Calculated properties

We ran HSEsol on a 2D sheet of ordered ZrNCl$_{0.5}$Br$_{0.5}$ and found that its calculated largest gap near E$_{F}$ is 2.757 eV and its calculated energy of the lowest unoccupied state relative to the highest occupied state is 2.757 eV.

We ran B3LYP on NaScO2 (I41/amd) and found that its calculated largest gap near E$_{F}$ is 5.535 eV and its calculated energy of the lowest unoccupied state relative to the highest occupied state is 5.535 eV.